formula & symmetry & case & method & remark & result \\
\hline
AgMnO4 & P21/c & O vacancy, site 4e at 0.2 0.65 0.09 & r2SCAN with HSE06 band edges & - & (1+/0) charge transition level above the VBM 1.03 eV; (1+/0) charge transition level below the CBM 0.40 eV \\
La₂AuGa₇ & No. 115 & - & r2SCAN & - & electric field gradient V_zz at Au -18.0 ×10²¹ V/m²; EFG asymmetry parameter η at the Au site 0.00 \\
PbAuCl₃ & No. 14 & 197Au nuclear gamma resonance (NGR) spectrum & r2SCAN+rVV10 & - & quadrupole splitting ΔE_Q of Au -4.05 mm/s; electric field gradient V_zz at Au -37.0 ×10²¹ V/m²; EFG asymmetry parameter η at the Au site 0.44 \\
Ga on InGaP₂(110) & - & - & r2SCAN & - & interfacial energy per unit area (γ_int) 0.61 J m⁻² \\
Ba2MgIn & Imm2 & - & r2SCAN & - & frequency of the uppermost In NQR line 17.6 MHz \\
BaAgP₃O₉ & No. 19 & La_Ba, in the growth that favours it most & r2SCAN with HSE06 band edges & further charges may be stable & defect formation energy of the +1 charge state for E_F at the valence band edge -0.69 eV \\
Ca₂N₂At & No. 15 & - & r2SCAN shifted to the HSE06 gap & - & absorption coefficient at 589 nm from direct transitions 28 per μm \\
LuAgSe2 & P212121 & - & r2SCAN & - & rms displacement of Se along the a axis at 298 K 0.098 angstrom; rms displacement of Se along the b axis at 298 K 0.102 angstrom; root mean square atomic displacement (Se, ∥ c, 298 K) 0.100 angstrom \\
MnAlSi & Pnma & electrons & HSE06 + spin-orbit coupling & - & max. power factor/τ (Seebeck magnitude ≥ 100 μV/K, T = 300 K) 13 ×10¹⁰ W/(m K² s) \\
hexagonal ZnIn₂S₄ & No. 164 & negative charge carriers (e⁻) & HSE06 + spin-orbit coupling & - & largest ratio of power factor to scattering time at room temperature 2.0 ×10¹⁰ W/(m K² s); largest ratio of power factor to scattering time at 600 K 4.2 ×10¹⁰ W/(m K² s); largest ratio of power factor to scattering time at 900 K 6.2 ×10¹⁰ W/(m K² s) \\
RbHgInI₂ & No. 12 & - & r2SCAN+rVV10 & - & electric field gradient V_zz at Hg 5.49 ×10²¹ V/m²; EFG asymmetry parameter η at the Hg site 0.01 \\
half-Heusler ScPtSb & - & Hᵢ & HSE06 & - & (1+/1-) charge transition level above the VBM 0.19 eV; (1+/1-) charge transition level below the CBM 0.75 eV \\
CoPtGa₂ & No. 123 & - & r2SCAN + spin-orbit coupling & - & magnetocrystalline anisotropy constant -0.14 MJ/m³; anisotropy energy E_ani -0.045 meV per magnetic atom \\
PtAgAu₂ & No. 65 & - & r2SCAN & - & electric field gradient V_zz at Pt -6.20 ×10²¹ V/m²; EFG asymmetry parameter η at the Pt site 0.28; electric field gradient V_zz at Au 11.3 ×10²¹ V/m²; EFG asymmetry parameter η at the Au site 0.83 \\
Sm3SbO3 & C2/m & - & r2SCAN & - & enthalpy of formation -3.05 eV per atom \\
Li₂BaMg₂Si₂ & No. 166 & hole carriers & r2SCAN + spin-orbit coupling & The undoped crystal's own electrons and holes change the coefficient by 10 μV/K or more up to 10²⁰ per cm³ at 300 K, up to 10²⁰ at 600 K and up to 10²⁰ at 900 K, and the second set's often at heavier doping and lower temperature too. Those values, of which some even have their sign reversed, hang on the overlap, and on giving electrons and holes the same relaxation time. r2SCAN can close a real gap. HSE06 gives these bands no gap & 900 K Seebeck coefficient when doped to 1e+20 carriers per cubic centimeter 3 μV/K \\